Calculated properties

Pd2 Rh2 Zr1 [Cmmm] | r²SCAN | formation energy -0.65 eV per atom
Co1 Si4 [P$\bar{3}$m1] | r²SCAN | formation energy -0.14 eV per atom
Al2 Mg1 N4 Si1 [Pc] | r²SCAN | formation energy -1.48 eV per atom
As2 Mg1 Ni2 [I4/mmm] | r2SCAN+rVV10 | formation energy -0.31 eV per atom
Nd5 Pt3 [P6$_{3}$/mcm] | r²SCAN | formation energy -0.95 eV per atom
K8 N18 O18 Sc9 Zr18 [Cm] | r²SCAN | formation energy -2.48 eV per atom
As5 Gd1 S36 Sb18 [P1] | r2SCAN+rVV10 | formation energy -0.36 eV per atom
Ca9 In2 O12 [P$\bar{1}$] | r²SCAN | formation energy -2.89 eV per atom